Formula  Symmetry  Theory  Bulk modulus B$_{0}$ [GPa]
InYSe$_{3}$  R3m  r2SCAN+D3(BJ)  35